Calculated properties

Calculations on Nb5Mo4Co in P4/mmm with SevenNet-l3i5 (machine-learned potential) yield an atomic volume of 17 A^3/atom.